| formula | symmetry | case | functional | remark | result | experimental value |
|---|---|---|---|---|---|---|
| Pd1 S1 Si1 | Pca21, orthorhombic | - | r2SCAN meta-GGA | - | elastic Debye temperature 452.9 K | - |
| Ag1 Cd1 Cs1 Se2 | I-4m2, tetragonal | - | mBJ | - | mean electron effective mass 0.28 electron masses | - |
| L12 Fe3Pt | - | - | MVS | - | density of states within about 0.2 eV of the Fermi level 0.997 states/eV per atom; mean Fermi velocity 2.960 10⁵ m/s; spin polarisation near the Fermi level -70.88 %; largest spin moment on one atom 3.029 μB | ordered moment 2.7 μB (Cu3Au type, for Fe, 4.2 K, atomically ordered) |
| Cd5 Hg1 Se4 Te2 | P3m1, trigonal | - | GGA-PBEsol | - | density 6.089 g/cm³; mean distance to the nearest neighbour 2.681 Å; lattice constant a 4.406 Å; lattice constant c 21.64 Å; mean distance from the Hg site to its 4 nearest neighbours 2.675 Å | - |
| C1 S2 | P42/mnm, tetragonal | - | HSE06+D3 | - | density 1.361 g/cm³; mean distance to the nearest neighbour 1.541 Å; lattice constant a 5.439 Å; lattice constant c 6.283 Å; mean distance from the S site to its first shell of neighbours 1.541 Å | C1 S2 (Cmce): density 1.554 g/cm³ |
| Cr7 Ge1 | Pm-3, cubic | - | DFT-LDA | - | formation energy -0.01 eV per atom | - |
| O7 Si2 V1 Zr1 | C2, monoclinic | spins alternating (110) planes | r2SCAN meta-GGA | - | largest spin moment on one atom 2.625 μB; energy relative to the ferromagnetic start -0.46 meV per V atom | - |
| Al1 Ga7 S8 | P3m1, trigonal | +2% biaxial strain in the (0001) plane | HSE06+D3 | - | volume 22.7 Å³ per atom | - |
| F30 O6 S7 | R-3, rhombohedral | - | r2SCAN meta-GGA | - | mean electronic relative permittivity 2.173; long-wavelength refractive index (mean over directions) 1.474; birefringence (extraordinary less ordinary index) 0.012 | - |
| TiFePtNi | P4mm | - | GGA-PBEsol | - | density of states within about 0.2 eV of the Fermi level 0.812 states/eV per atom; mean Fermi velocity 2.893 10⁵ m/s; spin polarisation near the Fermi level -63.07 %; largest spin moment on one atom 2.515 μB | - |
| Cd3 Hg1 S2 Se2 | R3m, rhombohedral | - | r2SCAN meta-GGA | - | calculated band gap 0.48 eV | - |
| Ni4 Pt1 Ti5 | P4/mmm, tetragonal | - | r2SCAN meta-GGA | - | density 8.084 g/cm³; mean distance to the nearest neighbour 2.587 Å; lattice constant a 2.886 Å; lattice constant c 16.50 Å; mean distance from the Ni site to its first shell of neighbours 2.665 Å | - |
| Cl1 La1 O4 Sb2 | P4/mmm, tetragonal | - | HSE06 hybrid DFT | doubtful: it includes the strain energy of another functional's geometry | formation energy -2.01 eV per atom | - |
| Sn4N5 | C2/m | - | HSE06 hybrid DFT | doubtful: it includes the strain energy of another functional's geometry | formation energy 0.55 eV per atom | - |
| Ag6Pd2Sn3Sb | Pmm2 | - | GGA-PBEsol | - | volume 21.2 Å³ per atom | - |
| Cd1 Se1 Te2 Zn2 | P3m1, trigonal | -0.75% uniaxial strain along [11-20] | TPSSh | - | calculated band gap 0.87 eV | - |